First-principles data

Within LAK with a full core hole on r2SCAN geometries, an O atom (neighbours In at 2.07 Å (which has 5 O), In at 2.10 Å (4 O), In at 2.13 Å (5 O)) in amorphous mixed oxide of indium, gallium and zinc in the atomic proportions 3:2:1 (pristine, quenched model 2, 1 eV broadening, energies calibrated against the measured ZnO peak) (remark: not checked against measurements; a learned potential made the glass) is found to have a σ_peak (O K-edge absorption, 1st of 3 peaks) of 1.26 Mb, a σ_peak (O K-edge, 2nd of 3 peaks) of 0.74 Mb and an O K-edge XANES peak cross-section (peak 3 of 3) of 0.38 Mb.
Within r2SCAN with half a core hole, an O atom (neighbours Ga at 1.82 Å (which has 4 O), Zn at 1.92 Å (4 O), Zn at 1.94 Å (4 O)) in amorphous gallium-zinc oxide (1:2 Ga:Zn) (pristine, quenched model 3, 1 eV broadening, energies calibrated against the measured ZnO peak) (remark: not checked against measurements; a learned potential made the glass) is found to have a maximum cross section σ_max of the sole O K-edge absorption peak of 1.28 Mb.